Calculated properties

monoclinic FIr4Li5 (P2/m, #10)
functional: r2SCAN+rVV10
bulk modulus B0: 124 GPa

monoclinic phosphoryl nitride (PON) (Cc, #9)
functional: DFT (r2SCAN)
density ρ: 2.88 g cm⁻³
signed distance to the hull of all other phases (positive above): 30 meV/atom
E_coh: 4.91 eV per atom

tetragonal ferric antimonate (FeSbO4) (I41md, #109), temperature: 300
functional: Boltzmann equation in r2SCAN+U
remark: without scattering by spins
κl,avg at T = 300 K from r²SCAN+U: 22.4 W m-1 K-1
lattice thermal conductivity along the least conductive direction at 300 K (BTE, r2SCAN+U): 21.44 W m-1 K-1
κL,max/κL,min at 300 K from the r²SCAN+U phonon BTE: 1.13

triclinic CaO8Ti4 (P-1, #2)
functional: r2SCAN+U
volume: 13.3 Å³/atom

rhombohedral N8Sc3Ti4 (R-3m, #166)
functional: DFT (r2SCAN)
formation energy per atom: -1.88 eV per atom

(101)-oriented orthorhombic AgCuLi3NaSb2 surface (Pmm2, #25)
functional: r2SCAN+rVV10
surface energy per unit area: 0.58 J/m2

TlAuO2 (Imma)
functional: DFT (r2SCAN)
magnetic moment: 0.00 μ_B/atom

PbLaBi3Nb2O11Te (P21)
functional: DFT (r2SCAN)
formation energy per atom: -2.17 eV per atom